Calculated properties

| Crystal | Space group | Theory | Separation of the two highest valence bands in the VBM spin channel [eV] |
|---|---|---|---|
| trigonal CsKPaF₆ | #163 | r2SCAN | 0.00 |